When a surface Si atom (bonded to 3 N, and to C and Mg of the adsorbate; 0.2 Å below the adsorbate-free surface's top heavy atom) beside reacted MgCp2 (split into C5H5Mg (on N and Si) and C5H5 (on Si)) on pristine β-Si$_3$N$_4$(0001) (areal coverage of 0.67 per square nanometer) is calculated with PBEsol ΔSCF on r²SCAN+rVV10 geometries (remark: its lab check passed, but had no case like this; the surface is metastable, as it has a lower form; other products may be lower), the E$_B$(Si 2p3/2) (adsorbate-free surface E$_{vac}$ = 0, calibrated to one experimental line) is 107.25 eV and the XPS chemical shift of Si 2p3/2 from the substrate component is 0.53 eV.